When the C–Mg complex (CO–MgHf) in ordered Hf₀.₅Zr₀.₅O₂ in Pc (polar orthorhombic phase, Hf and Zr in alternate (001) planes, charge -1, spin 1/2, on the O site with 2 Hf and 1 Zr at a mean 2.11 Å, about C1 symmetry, nucleus: Hf with 6 O at 2.10 to 2.38 Å and 1 C at 2.21 Å, 2.21 Å from the atom with the most spin) is calculated with PBEsol on HSE06 geometries (remark: the isotropic part lacks core polarization), the ¹⁷⁷Hf isotropic hyperfine parameter a_iso is 116 MHz and the ¹⁷⁷Hf dipolar HFC A_dip (A∥ = A_iso + 2A_dip) is 9.33 MHz.
We ran PBEsol on HSE06 geometries on the W–vacancy complex (WHf–VO) in m-hafnium oxide (charge 0, spin 1, on the O site with 4 Hf at a mean 2.20 Å, about C1 symmetry, nucleus: Hf with 7 O at 2.04 to 2.27 Å, 3.33 Å from the atom with the most spin) (remark: hardly checked against measurements for such a metal; the isotropic part lacks core polarization) and found that its ¹⁷⁷Hf isotropic hyperfine parameter a_iso is 6.53 MHz and its ¹⁷⁷Hf dipolar HFC A_dip (A∥ = A_iso + 2A_dip) is 0.27 MHz.
We ran DFT-HSE06 on the Hf–Hf complex (HfY–HfY) in bixbyite yttrium oxide (charge -1, spin 1/2, on the Y site with 6 O at a mean 2.28 Å and the Y site with 6 O at a mean 2.28 Å, about C1 symmetry, nucleus: Hf with 6 O at 2.01 to 2.20 Å, part of the defect, 3.45 Å from the atom with the most spin) (remark: hardly checked against measurements for such a metal; the isotropic part lacks core polarization) and found that its ¹⁷⁷Hf isotropic hyperfine parameter a_iso is 2.98 MHz and its ¹⁷⁷Hf dipolar HFC A_dip (A∥ = A_iso + 2A_dip) is 0.14 MHz.